Calculated properties

## tetragonal Ag4Zn7In4SnTe16 (I-4, no. 82)
HSEsol results
formation enthalpy: -0.4 eV/atom